PBEsol+SOC predicts that MnGeN2 in P63/mmc has a density of states N(E) averaged over approximately E_F ± 0.2 eV of 0.468 states/eV per atom, a maximum atom-resolved spin moment of 2.337 μB and a maximum absolute m_orb over all atomic sites of 0.014 μB. Experiment gives MnGeN2 (Pna21) an ordered moment of 3.5 μB (for Mn, 298 K).
PET-OMAD-S (machine-learned potential) gives InGa₃As₂N₂ in Pm, no. 6 a bulk elastic modulus of 95 GPa.
r²SCAN+rVV10 gives NbRh₂Al₃ in P4/mmm, no. 123 an atomic volume of 14 Å³/atom.
DFT-PBEsol predicts that Zr₂Ti₃VO₂ in Imm2, no. 44 (-1.2% uniaxial strain parallel to [010]) has a density of states N(E) averaged over approximately E_F ± 0.2 eV of 0.651 states/eV per atom, an E_strain of 1.562 meV atom⁻¹ and a stress along the uniaxial loading direction (positive for tension) of -2.928 GPa.
DFT-PBEsol gives HfSn₂PtS₈ in C2/m, no. 12 ((100) plane strained biaxially by +3%) a frequency of the lowest Γ-point optical mode (negative values denote imaginary frequencies) of -57.80 1/cm.
DFT-r2SCAN gives Hf₄CB₃ in Pm3̄m, no. 221 a formation energy of -0.6 eV atom⁻¹.
HSE12s predicts that CrPtS2 in R-3m (remark: doubtful: it relaxed to a cell whose proportions differ from the given one's by over 8%) has a net spin moment of 0.7 Bohr magnetons per atom.
TASK predicts that SnSi₃ in P3m1, no. 156 (with the lattice vectors of GeSi₃) has a density of states N(E) averaged over approximately E_F ± 0.4 eV of 0.074 states/eV per atom.